r2SCAN meta-GGA gives an In atom (bonded to 5 O at 2.07 to 2.17 Å) in amorphous InGaZnO4 quenched at 3 K/ps (defect-free, melt-quenched sample 7) (remark: such values missed their lab check, which had only other elements; a learned potential made the glass) a QCC C_Q for In-115 of -136 MHz and an asymmetry η_Q of the quadrupole coupling tensor of 0.51.